DFT results

Compound & Symmetry & System & Method & Remark & Quadrupole coupling eQVzz/h of ⁷⁵As [MHz] & Net spin on the atom (in its Voronoi cell) [electrons] \\
\hline
zinc-blende GaAs & F-43m & Ti on Ga's site, charge 0, spin 1/2, about D2d symmetry, nucleus: As with 3 Ga at 2.45 to 2.46 Å and 1 Ti at 2.51 Å, 2.51 Å from the atom with the most spin, mean of 4 alike & PBEsol on HSE06 geometries & a mean over unlike nuclei or directions; another electronic state than HSE06's & -89.9 & 0.000 \\